Computed values

The reaction Si-OH + CH3OH → Si-OCH3 + H2O of one molecule with one Si-OH bond in amorphous SiO2 with one OH group per six Si atoms (Si36O75H6 model) (one site selected for low TS energy, d(Si–O) = 1.61 Å, ∠Si–O–H = 120°, attacked Si with 4 O neighbors, leaving O with 1 H and 1 Si) was studied in PBE0-D3(BJ) on r2SCAN+rVV10 geometries (remark: not checked against measurements; the glass is a bond-switching model), where its reactant complex energy with respect to the isolated molecule and the empty glass equals -0.34 eV. Within r2SCAN+rVV10, the reaction Ge-Se + H2S → Ge-SH + H-Se of one molecule with one Ge-Se bond in amorphous GeSe2 (at one 2.44 Å bond picked for a low transition state, with the attacked Ge bonded to 2 Se, and the leaving Se to 2 Ge at an angle of 94° to the bond) (remark: not checked against measurements; a learned potential made the glass) is found to have a reactant complex energy with respect to the isolated molecule and the empty glass of -0.11 eV. The reaction Si-O + HF → Si-F + H-O of one molecule with one Si-O bond in a-Na2Si2O5 (one scissile bond (1.57 Å, chosen for a low TS), attacked Si center bound to 4 O, leaving-group O to 1 Si and 3 Na at 94°, 99° and 127° to the scissile bond) was studied in r2SCAN on r2SCAN+rVV10 geometries (remark: not checked against measurements; a learned potential made the glass; other bonds change too; the search is unsure in glasses with a metal), where its reactant complex energy with respect to the isolated molecule and the empty glass equals -0.69 eV. Within r2SCAN+rVV10, the reaction Si-O + HCl → Si-Cl + H-O of one molecule with one Si-O bond in a-Si4O5N2 (single site chosen for a low-energy TS and product: bond length 1.64 Å, Si under attack bound to 3 O and 1 N, departing O bound to 2 Si with a bond angle of 94°) (remark: not checked against measurements; a learned potential made the glass) is found to have a reactant complex energy with respect to the isolated molecule and the empty glass of -0.49 eV. The reaction Si-Si + HCl → Si-Cl + H-Si of one molecule with one Si-Si bond in hydrogenated a-Si containing 10 atomic percent hydrogen (represented by H12Si108) (at one representative 2.41 Å bond, attacked Si coordinated to 4 Si, leaving Si coordinated to 4 Si at 90°, 107° and 118° to that bond) was studied in rev-vdW-DF2 on r2SCAN+rVV10 geometries (remark: not checked against measurements; a learned potential made the glass; some cells of the glass have a lower form), where its reactant complex energy with respect to the isolated molecule and the empty glass equals 0.23 eV. Within r2SCAN+rVV10, the reaction Ta-N + H2 → Ta-H + H-N of one molecule with one Ta-N bond in a-Ta3N5 (reaction at one typical 2.15 Å bond, where the attacked Ta has 6 N ligands and the departing N binds 4 Ta at 77°, 103° and 163° to that bond) (remark: not checked against measurements; a learned potential made the glass; other bonds change too; the search is unsure in glasses with a metal) is found to have a reactant complex energy with respect to the isolated molecule and the empty glass of 1.62 eV. The reaction Si-C + H2 → Si-H + H-C of one molecule with one Si-C bond in hydrogenated amorphous silicon carbonitride (SiCN:H) with 21% H (modelled as Si46N32C26H28) (at one 1.96 Å bond picked as typical, with the attacked Si bonded to 3 N and 1 C, and the leaving C to 4 Si at angles of 111°, 122° and 127° to the bond) was studied in PBE0-D3(BJ) on r2SCAN+rVV10 geometries (remark: not checked against measurements; the glass is a bond-switching model; this glass's gap and easiest reactions may be those of defects), where its reactant complex energy with respect to the isolated molecule and the empty glass equals 0.03 eV. The reaction Si-O + HBr → Si-Br + H-O of one molecule with one Si-O bond in amorphous SiOCN with 11% H (modelled as Si40O40N18C10H14) (at one 1.67 Å bond picked for a low product, with the attacked Si bonded to 3 O and 1 C, and the leaving O to 2 Si at an angle of 153° to the bond) was studied in rev-vdW-DF2 on r2SCAN+rVV10 geometries (remark: not checked against measurements; the glass is a bond-switching model), where its reactant complex energy with respect to the isolated molecule and the empty glass equals -0.58 eV. The reaction Si-O + NH3 → Si-NH2 + H-O of one molecule with one Si-O bond in a-Hf2Si2O5N2 (one 1.59 Å Si–O bond chosen for a low transition state, attacked Si bonded to 3 O and 1 N, leaving O bonded to 1 Si and 1 Hf at 132° to the bond) was studied in r2SCAN+rVV10 (remark: not checked against measurements; a learned potential made the glass; other bonds change too; the search is unsure in glasses with a metal), where its reactant complex energy with respect to the isolated molecule and the empty glass equals -1.48 eV. The reaction Se-Se + HF → Se-F + H-Se of one molecule with one Se-Se bond in a-As2Se3 (scissile homonuclear Se–Se bond of 2.35 Å, picked for low TS energy, attacked Se bound to 1 Se and 1 As, leaving Se bound to 1 Se and 1 As at an angle of 92° to the bond) was studied in PBE0-D3(BJ) on r2SCAN+rVV10 geometries (remark: not checked against measurements; a learned potential made the glass), where its reactant complex energy with respect to the isolated molecule and the empty glass equals -0.36 eV. The reaction Si-CH3 + H2S → Si-SH + CH4 of one molecule with one Si-CH3 bond in hydrogenated amorphous silicon carbide (SiC:H) with 42% H (modelled as Si40C44H60) (at one 1.86 Å bond picked as typical, with the attacked Si bonded to 4 C, and the leaving C to 3 H and 1 Si at angles of 107°, 113° and 114° to the bond) was studied in r2SCAN+rVV10 (remark: not checked against measurements; the glass is a bond-switching model), where its reactant complex energy with respect to the isolated molecule and the empty glass equals 0.02 eV. Within r2SCAN+rVV10, the reaction Al-O + H2 → Al-H + H-O of one molecule with one Al-O bond in a-Al2SiO5 (breaking one 1.92 Å bond, chosen for its low saddle-point energy, between an attacked Al with 5 O ligands and a leaving O linking 3 Al at 124° and 127° to the bond) (remark: not checked against measurements; a learned potential made the glass; the search is unsure in glasses with a metal) is found to have a reactant complex energy with respect to the isolated molecule and the empty glass of -0.19 eV. Within rev-vdW-DF2 on r2SCAN+rVV10 geometries, the reaction Si-H + HBr → Si-Br + H2 of one molecule with one Si-H bond in silicon-rich hydrogenated amorphous silicon nitride (SiN:H) with 13% H (modelled as Si52N56H16) (at one 1.5 Å bond picked for a low transition state and for a low product, with the attacked Si bonded to 1 H, 2 N and 1 Si, and the leaving H to 1 Si) (remark: not checked against measurements; the glass is a bond-switching model) is found to have a reactant complex energy with respect to the isolated molecule and the empty glass of -0.29 eV. Within r2SCAN+rVV10, the reaction Sn-O + NH3 → Sn-NH2 + H-O of one molecule with one Sn-O bond in a-SnO2 (breaking one 2.05 Å bond, chosen for its low saddle-point energy, between an attacked Sn with 5 O ligands and a leaving O linking 3 Sn at 106° and 126° to the bond) (remark: not checked against measurements; a learned potential made the glass; other bonds change too; the search is unsure in glasses with a metal) is found to have a reactant complex energy with respect to the isolated molecule and the empty glass of -0.35 eV. The reaction Si-C + H2S → Si-SH + H-C of one molecule with one Si-C bond in amorphous SiOC (9 at.% C, no H, modeled as Si42C10O64) (single typical site, bond length 1.93 Å, target Si coordination: 2 O and 2 C, leaving C coordination: 4 Si, angles to the bond at C: 108°, 111°, 127°) was studied in PBE0-D3(BJ) on r2SCAN+rVV10 geometries (remark: not checked against measurements; the glass is a bond-switching model), where its reactant complex energy with respect to the isolated molecule and the empty glass equals -0.48 eV. Within r2SCAN on r2SCAN+rVV10 geometries, the reaction Hf-O + CH3OH → Hf-OCH3 + H-O of one molecule with one Hf-O bond in a-HfSiO4 (one representative bond, d(Hf–O) = 2.02 Å, forming ∠Hf–O–Hf = 113° and 147°, attacked Hf bound to 6 O, leaving O to 3 Hf) (remark: not checked against measurements; a learned potential made the glass; other bonds change too; the search is unsure in glasses with a metal) is found to have a reactant complex energy with respect to the isolated molecule and the empty glass of 0.57 eV. Within rev-vdW-DF2 on r2SCAN+rVV10 geometries, the reaction Si-O + HCl → Si-Cl + H-O of one molecule with one Si-O bond in borosilicate glass with four B to 15 Si (modelled as Si30B8O72) (at one 1.62 Å bond picked for a low transition state, with the attacked Si bonded to 4 O, and the leaving O to 1 B and 1 Si at an angle of 136° to the bond) (remark: not checked against measurements; the glass is a bond-switching model) is found to have a reactant complex energy with respect to the isolated molecule and the empty glass of -0.26 eV. Within r2SCAN on r2SCAN+rVV10 geometries, the reaction Si-O + HCl → Si-Cl + H-O of one molecule with one Si-O bond in low-density SiO2 glass (for one 1.62 Å Si–O bond chosen for its low-energy transition state, attacked Si coordinated by 4 O, leaving O by 2 Si, Si–O–Si angle 123°) (remark: not checked against measurements; the glass is a bond-switching model) is found to have a reactant complex energy with respect to the isolated molecule and the empty glass of -0.17 eV. Within PBE0-D3(BJ) on r2SCAN+rVV10 geometries, the reaction Ga-O + H2 → Ga-H + H-O of one molecule with one Ga-O bond in a-Ga2O3 (one representative bond, d(Ga–O) = 1.87 Å, forming ∠Ga–O–Ga = 111° and 121°, attacked Ga bound to 4 O, leaving O to 3 Ga) (remark: not checked against measurements; a learned potential made the glass; other bonds change too; the search is unsure in glasses with a metal) is found to have a reactant complex energy with respect to the isolated molecule and the empty glass of 0.97 eV. The reaction Zn-O + NH3 → Zn-NH2 + H-O of one molecule with one Zn-O bond in a-ZnSnO3 (one typical scissile bond of 2.1 Å, first coordination shell of the attacked Zn: 6 O, of the leaving O: 3 Zn, 1 Sn at 89°, 107° and 148° from the bond) was studied in r2SCAN+rVV10 (remark: not checked against measurements; a learned potential made the glass; other bonds change too; the search is unsure in glasses with a metal; the energy may include a settling of the glass), where its reactant complex energy with respect to the isolated molecule and the empty glass equals 1.06 eV. Within r2SCAN on r2SCAN+rVV10 geometries, the reaction Mg-O + NH3 → Mg-NH2 + H-O of one molecule with one Mg-O bond in a-MgSiO3 (a 1.88-Å bond chosen so that the product is low in energy, with 4 O on the attacked Mg and 1 Si plus 2 Mg on the leaving O at 118° and 119° to the bond) (remark: not checked against measurements; a learned potential made the glass; other bonds change too; the search is unsure in glasses with a metal) is found to have a reactant complex energy with respect to the isolated molecule and the empty glass of -0.94 eV. Within PBE0-D3(BJ) on r2SCAN+rVV10 geometries, the reaction Hf-O + H2 → Hf-H + H-O of one molecule with one Hf-O bond in a-La2Hf2O7 (at one 2.15 Å bond picked for a low transition state and for a low product, with the attacked Hf bonded to 6 O, and the leaving O to 2 Hf and 2 La at angles of 90°, 123° and 126° to the bond) (remark: not checked against measurements; a learned potential made the glass; other bonds change too; the search is unsure in glasses with a metal; the energy may include a settling of the glass) is found to have a reactant complex energy with respect to the isolated molecule and the empty glass of 0.35 eV. The reaction La-O + CH3OH → La-OCH3 + H-O of one molecule with one La-O bond in a-La2Si2O7 (reaction at one typical 2.74 Å bond, where the attacked La has 7 O ligands and the departing O binds 4 La at 94°, 105° and 133° to that bond) was studied in PBE0-D3(BJ) on r2SCAN+rVV10 geometries (remark: not checked against measurements; a learned potential made the glass; other bonds change too; the search is unsure in glasses with a metal), where its reactant complex energy with respect to the isolated molecule and the empty glass equals 1.38 eV. The reaction Si-CH3 + H2S → Si-SH + CH4 of one molecule with one Si-CH3 bond in porous organosilicate glass (SiCOH) with a CH3:Si ratio of 2:3 (Si27C18O45H54 model) (scissile bond of 1.84 Å chosen to give a low-energy product, attacked Si center bearing 3 O and 1 C, departing C bearing 3 H and 1 Si, angled 109°, 111° and 113° from that bond) was studied in r2SCAN on r2SCAN+rVV10 geometries (remark: not checked against measurements; the glass is a bond-switching model), where its reactant complex energy with respect to the isolated molecule and the empty glass equals -0.17 eV. The reaction Ti-O + CH3OH → Ti-OCH3 + H-O of one molecule with one Ti-O bond in a-TiO2 (one representative bond, d(Ti–O) = 1.96 Å, forming ∠Ti–O–Ti = 99° and 102°, attacked Ti bound to 6 O, leaving O to 3 Ti) was studied in rev-vdW-DF2 on r2SCAN+rVV10 geometries (remark: not checked against measurements; a learned potential made the glass; other bonds change too; the search is unsure in glasses with a metal), where its reactant complex energy with respect to the isolated molecule and the empty glass equals 0.21 eV. The reaction Si-C + CH3OH → Si-OCH3 + H-C of one molecule with one Si-C bond in amorphous Si28B24N54C8H10 cell representing SiBCN with 8 at.% H (attack at the Si of one SiN2C2 unit, 1.81 Å bond taken as typical, leaving C attached to 2 B and 2 Si at 81°, 104° and 132° to this bond) was studied in r2SCAN on r2SCAN+rVV10 geometries (remark: not checked against measurements; the glass is a bond-switching model; this glass's gap and easiest reactions may be those of defects), where its reactant complex energy with respect to the isolated molecule and the empty glass equals -0.43 eV. The reaction B-O + H2S → B-SH + H-O of one molecule with one B-O bond in borophosphosilicate glass with three B and two P to 14 Si (modelled as Si28B6P4O75) (at one 1.36 Å bond picked for a low product, with the attacked B bonded to 3 O, and the leaving O to 1 B and 1 Si at an angle of 149° to the bond) was studied in r2SCAN+rVV10 (remark: not checked against measurements; the glass is a bond-switching model), where its reactant complex energy with respect to the isolated molecule and the empty glass equals -0.34 eV. The reaction Zr-O + HBr → Zr-Br + H-O of one molecule with one Zr-O bond in amorphous ZrO2 (at one 1.96 Å bond picked for a low transition state, with the attacked Zr bonded to 6 O, and the leaving O to 2 Zr at an angle of 146° to the bond) was studied in r2SCAN on r2SCAN+rVV10 geometries (remark: not checked against measurements; a learned potential made the glass; other bonds change too; the search is unsure in glasses with a metal), where its reactant complex energy with respect to the isolated molecule and the empty glass equals 1.65 eV. The reaction Si-C + H2S → Si-SH + H-C of one molecule with one Si-C bond in organosilicate glass (SiCOH) with 25% of its bridges as Si-CH2-Si (Si32C16O48H32 model) (attack at the Si of one SiO2C2 unit, 1.85 Å bond taken as typical, leaving C attached to 2 H and 2 Si at 110°, 110° and 111° to this bond) was studied in PBE0-D3(BJ) on r2SCAN+rVV10 geometries (remark: not checked against measurements; the glass is a bond-switching model), where its reactant complex energy with respect to the isolated molecule and the empty glass equals -0.62 eV. The reaction Y-O + NH3 → Y-NH2 + H-O of one molecule with one Y-O bond in a-Y2Si2O7 (a single bond of length 2.39 Å selected for low TS energy, target Y bound to 8 O, departing O bound to 1 Si plus 2 Y at 92° and 112° from the bond) was studied in rev-vdW-DF2 on r2SCAN+rVV10 geometries (remark: not checked against measurements; a learned potential made the glass; other bonds change too; the search is unsure in glasses with a metal), where its reactant complex energy with respect to the isolated molecule and the empty glass equals -0.16 eV. Within PBE0-D3(BJ) on r2SCAN+rVV10 geometries, the reaction Si-N + HCl → Si-Cl + H-N of one molecule with one Si-N bond in a-Si2N2O (one bond picked for low TS energy, r = 1.73 Å, attacked Si coordination: 1 O + 3 N, leaving N coordination: 3 Si (93°, 156° to the bond)) (remark: not checked against measurements; a learned potential made the glass) is found to have a reactant complex energy with respect to the isolated molecule and the empty glass of 0.19 eV. The reaction Nb-O + CH3OH → Nb-OCH3 + H-O of one molecule with one Nb-O bond in amorphous Nb2O5 (at one 2.05 Å bond picked as typical, with the attacked Nb bonded to 7 O, and the leaving O to 2 Nb at an angle of 110° to the bond) was studied in PBE0-D3(BJ) on r2SCAN+rVV10 geometries (remark: not checked against measurements; a learned potential made the glass; other bonds change too; the search is unsure in glasses with a metal), where its reactant complex energy with respect to the isolated molecule and the empty glass equals -0.26 eV.